- Ru(CH$_{2}$CHCHCH$_{2}$)(CO)$_{3}$* on CO-precovered Ru(0001), 7.5 CO nm⁻², slab cell with a surface area of 1.59 nm²: r2SCAN+rVV10//rev-vdW-DF2 (remark: the same calculation in rev-vdW-DF2 missed its lab check on clean surfaces; a ligand is bound by another atom than usual; it binds differently on the clean surface) shift in adsorption energy vs. the clean surface (positive if weaker) 1.15 eV